First-principles data

PBEsol run on RuIr3 [P63/mmc], Cr substituting for Ru, 1 in 6 finished: substitution energy E_sub = -0.90 eV
r2SCAN+rVV10 run on B2PbSe4 [I422, No. 97], Se-site P (P_Se), 1-in-16 replacement finished: substitution energy E_sub = 1.58 eV
LDA run on Ag2InMg2 [P4/mbm, No. 127], In-site Sn (Sn_In), 1-in-6 replacement (remark: doubtful: it includes the strain energy of another functional's geometry) finished: substitution energy E_sub = 0.21 eV
PBEsol run on alpha-osmium tetraphosphide, Os-site Ru (Ru_Os), 1-in-6 replacement finished: substitution energy E_sub = -0.36 eV
r2SCAN+rVV10 run on Bi6I12PbPt [R-3, No. 148], I-site Br (Br_I) (3-fold site), 1-in-24 replacement finished: substitution energy E_sub = -0.26 eV
optB88-vdW run on Pt2S2SeTe [Cm, No. 8], Pt-site Bi (Bi_Pt) (next to 1 S, 2 Se and 3 Te), 1-in-12 replacement (remark: doubtful: it includes the strain energy of another functional's geometry) finished: substitution energy E_sub = 1.31 eV
TPSS run on Al2N5Sc3 [R-3m, No. 166], N-site C (C_N) (site 3 of 3), 1-in-20 replacement (remark: doubtful: it includes the strain energy of another functional's geometry) finished: substitution energy E_sub = 3.82 eV
r2SCAN run on Zr5Si3 [P-31m], Al substituting for Si, 1 in 18 finished: substitution energy E_sub = 1.24 eV
PBEsol run on Ag3C6K2N6Na [P-31m, No. 162], C-site Si (Si_C), 1-in-12 replacement finished: substitution energy E_sub = 1.30 eV
r2SCAN+SOC run on Mn3Nb2Rh [P6_3/mmc, No. 194], Rh-site Ru (Ru_Rh), 1-in-6 replacement finished: substitution energy E_sub = 0.35 eV
LDA run on Al2BGa4P7 [R3m, No. 160], Ga-site Sn (Sn_Ga) (site 4 of 4), 1-in-16 replacement (remark: doubtful: it includes the strain energy of another functional's geometry) finished: substitution energy E_sub = 1.53 eV
BEEF-vdW run on Cr4TaTi [F-43m, No. 216], Ti-site Zr (Zr_Ti), 1-in-4 replacement finished: substitution energy E_sub = 0.35 eV
r2SCAN run on Ag8Ni [I4/mmm, No. 139], Ag-site Pt (Pt_Ag) (next to 10 Ag and 2 Ni), 1-in-24 replacement finished: substitution energy E_sub = -0.25 eV
r2SCAN+SOC run on Ga2TiZr2 [C2/m, No. 12], Ti-site Sc (Sc_Ti), 1-in-7 replacement (remark: doubtful: it includes the strain energy of another functional's geometry) finished: substitution energy E_sub = 0.04 eV
r2SCAN run on Ag3Al2Zn4 [C2/m, No. 12], Ag-site Cu (Cu_Ag) (next to 2 Ag, 4 Al and 6 Zn), 1-in-12 replacement finished: substitution energy E_sub = -0.12 eV
PBEsol run on AsP3Si2Zn2 [C2, No. 5], As-site S (S_As), 1-in-4 replacement finished: substitution energy E_sub = 0.19 eV